Simulation summary

formula, symmetry, theory, effective density of states at the valence band edge at 300 K [cm^-3], separation of the two highest valence bands in the VBM spin channel [eV], splitting between the highest spin-up and highest spin-down valence states [eV]
TaZr2MnO8, "C2/m, #12", r²SCAN+U, 1.4e+20, 0.60, 0.40